DFT results

According to r2SCAN, bulk AlN (P63mc) in which germanium occupies 6.25% of the aluminum positions (impurity density 3.0×10²¹ cm⁻³) (ordered array of charge-neutral dopants, undoped r2SCAN cell parameters, dopant point group 3m) (remark: not checked against measurements) has an average Ge nearest-neighbor distance of 1.993 Å, a distance from Ge to its closest neighboring atom of 1.977 Å, a longest Ge nearest-neighbor bond length of 2.042 Å, a displacement of the Ge atom from its ideal lattice site of 0.02 Å and a mean nearest-neighbour distance at the substitution site in the pristine host of 1.891 Å.